{"compound": "untwisted double-layer MoSe₂ with staggered AbA BcB stacking order", "system": "vertical pressure Pz = 2 GPa, site labels in bottom-up order, uppercase anions", "method": "HSE06 on r2SCAN+rVV10 geometries", "remark": "not checked against measurements", "VB splitting at K (top two bands) [meV]": 82, "change in average atomic-site electrostatic potential from the bottom layer to the top layer [mV]": -70.2}